{"formula": "BeCd3STe3", "sg": "P3m1", "xc": "r²SCAN", "energy of formation [eV per atom]": -0.43}
{"formula": "SrCaSn2TeS3", "sg": "Pm", "xc": "r²SCAN", "energy of formation [eV per atom]": -1.29}
{"formula": "YScO3", "sg": "Imma", "xc": "HSE06", "remark": "doubtful: it includes the strain energy of another functional's geometry", "energy of formation [eV per atom]": -3.70}
{"formula": "Ta4W5", "sg": "P-3m1", "xc": "HSE06", "remark": "doubtful: it includes the strain energy of another functional's geometry", "energy of formation [eV per atom]": -0.11}
{"formula": "CdSb2", "sg": "P-3m1", "xc": "HSE06", "energy of formation [eV per atom]": 0.07}
{"formula": "CsRb2LaI6", "sg": "R3", "xc": "PET-MAD-S 1.6+D3(BJ) (machine-learned potential)", "energy of formation [eV per atom]": -1.97}
{"formula": "Y2VBiO8", "sg": "I-4m2", "xc": "r2SCAN+D3(BJ)-ATM", "remark": "doubtful: it includes the strain energy of another functional's geometry", "energy of formation [eV per atom]": -2.67}
{"formula": "ordered MgS0.5Se0.25Te0.25", "sg": "Cm", "xc": "HSE06", "energy of formation [eV per atom]": -1.33}
{"formula": "CaNbO3", "sg": "Imma", "xc": "LDA", "remark": "doubtful: it includes the strain energy of another functional's geometry", "energy of formation [eV per atom]": -3.14}
{"formula": "ordered SnW0.5Mo0.5Se4", "sg": "P3m1", "xc": "rVV10", "energy of formation [eV per atom]": -0.19}
{"formula": "ordered ZrZnAl1.5In0.5", "sg": "Fmmm", "xc": "LDA", "remark": "doubtful: it includes the strain energy of another functional's geometry", "energy of formation [eV per atom]": -0.44}
{"formula": "In3Sn", "sg": "Pmmn", "xc": "PBEsol", "energy of formation [eV per atom]": 0.01}
{"formula": "Ga5AlPSb5", "sg": "P3m1", "xc": "HSE06", "remark": "doubtful: it includes the strain energy of another functional's geometry", "energy of formation [eV per atom]": -0.24}
{"formula": "HfZr4WN6", "sg": "P3m1", "xc": "LDA", "energy of formation [eV per atom]": -1.83}
{"formula": "Fr3CsPt2H4", "sg": "Amm2", "xc": "HSE06", "energy of formation [eV per atom]": -0.32}
{"formula": "ordered Cd0.2Hg0.6Zn0.2Se", "sg": "R3m", "xc": "r²SCAN", "energy of formation [eV per atom]": -0.45}
{"formula": "Ag2CdSiSeTe3", "sg": "Cm", "xc": "HSE06", "energy of formation [eV per atom]": -0.32}
{"formula": "SnPbSi2CGe3", "sg": "Cm", "xc": "HSE06", "energy of formation [eV per atom]": 0.39}
{"formula": "Au4CuIn", "sg": "C2/m", "xc": "LDA", "energy of formation [eV per atom]": -0.07}
{"formula": "Sc3Pt2Zn", "sg": "P4/mmm", "xc": "MS1", "energy of formation [eV per atom]": -1.03}
{"formula": "CsNa2As", "sg": "Fm-3m", "xc": "RPA@r2SCAN", "energy of formation [eV per atom]": -0.44}
{"formula": "ZrTiSe2Te2", "sg": "P2/m", "xc": "PET-OMat-S (machine-learned potential)", "remark": "doubtful: it includes the strain energy of another functional's geometry", "energy of formation [eV per atom]": -1.00}
{"formula": "NaIn2I3", "sg": "Immm", "xc": "PBEsol", "energy of formation [eV per atom]": -0.82}
{"formula": "Al6GaP4As3", "sg": "R3m", "xc": "LDA", "remark": "doubtful: it includes the strain energy of another functional's geometry", "energy of formation [eV per atom]": -0.54}
{"formula": "LaAlH6", "sg": "Fm-3m", "xc": "AM05", "energy of formation [eV per atom]": -0.09}
{"formula": "TaNb2VC4", "sg": "P3m1", "xc": "PET-OMat-S (machine-learned potential)", "energy of formation [eV per atom]": -0.14}
{"formula": "ordered Sn0.5Si0.5STe", "sg": "P21", "xc": "rVV10", "energy of formation [eV per atom]": -0.28}
{"formula": "ordered K0.5Li2.5Bi", "sg": "P3m1", "xc": "PET-OMat-S+D3(BJ) (machine-learned potential)", "energy of formation [eV per atom]": -0.47}
{"formula": "V2Ta", "sg": "P-3m1", "xc": "HSE06", "remark": "doubtful: it includes the strain energy of another functional's geometry", "energy of formation [eV per atom]": 0.08}
{"formula": "WGeSi", "sg": "C2/c", "xc": "PET-OMat-S (machine-learned potential)", "energy of formation [eV per atom]": 0.01}
{"formula": "Cu2TiF6", "sg": "P-31m", "xc": "MS2", "energy of formation [eV per atom]": -2.24}
{"formula": "LiAsF6", "sg": "Fm-3m", "xc": "r²SCAN", "energy of formation [eV per atom]": -2.57}